First-principles data

HSE03 run on NiAs-type SnCu, -2.4% biaxial strain in the (10-10) plane finished: calculated band gap Eg = 0.00 eV